Computed values

When Fe7Mn [Fm-3m, cubic] is calculated with HSE06 (remark: without LO-TO splitting), the highest-frequency Γ mode without LO–TO splitting is 312 cm⁻¹.
We ran r2SCAN on Cr4MnCaSe8 [F-43m, cubic] (+1% strain along the [111] axis, no transverse cell relaxation) (remark: without LO-TO splitting) and found that its highest-frequency Γ mode without LO–TO splitting is 283 cm⁻¹.